Crystal  Space group  Case  Theory  Remark  Defect formation energy [eV]
Sb₈Te₃  C2/m, No. 12  neutral nitrogen at an interstitial site, supercell of 33 atoms, under antimony-rich conditions  rVV10  -  2.24
NbRu₃Ge₂  P4/mmm, No. 123  neutral vacancy on the ruthenium sublattice (13-fold site), 24-atom supercell, referenced to the pure elements  LAK  doubtful: it includes the strain energy of another functional's geometry  1.47